Simulation summary

Sc₃Mg₂SbS₈ (R3̄m, No. 166), start: r²SCAN, carriers: holes | G0W0 from r2SCAN, with spin-orbit coupling where it matters, averaged at 300 K, over all directions | avg. mh* at the G0W0 level: 0.69 m_e
AlCdMgBiTe₂ (P6₃mc, No. 186) | G0W0 from r2SCAN, with spin-orbit coupling where it matters, averaged at 300 K, over all directions | avg. mh* at the G0W0 level: 0.14 m_e
θ-alumina | G0W0 from r2SCAN, with spin-orbit coupling where it matters, averaged at 300 K, over all directions | avg. mh* at the G0W0 level: 2.72 m_e
Tl₂Si₂O₅ (P6₃/mmc, No. 194) | G0W0 from r2SCAN, with spin-orbit coupling where it matters, averaged at 300 K, over all directions | avg. mh* at the G0W0 level: 2.76 m_e